Calculated properties

| Compound | System | Functional | Remark | Isotropic ¹¹B hyperfine coupling a [MHz] | Axial ¹¹B hyperfine coupling b (A∥ = a + 2b) [MHz] |
|---|---|---|---|---|---|
| zinc-blende BN | Zn on B's site, charge 0, spin 1/2, about C3v symmetry, nucleus: B with 4 N at 1.56 to 1.57 Å, 2.78 Å from the atom with the most spin, mean of 3 alike | r²SCAN on HSE06 geometries | in a test radical the isotropic part was over 25% off the all-electron value | -4.20 | 0.44 |